Computed values

r2SCAN+rVV10 run on Na2 O3 Si1 (No. 36) finished: electron effective mass = 0.47 m_e
r²SCAN run on Nb2 Pt1 V2 (No. 10), (1,1) superlattice finished: density = 10.34 g/cm³, mean distance to the nearest neighbour = 2.647 Å, lattice constant a = 5.229 Å, lattice constant b = 4.400 Å, lattice constant c = 6.880 Å, β of the conventional cell = 101.5 °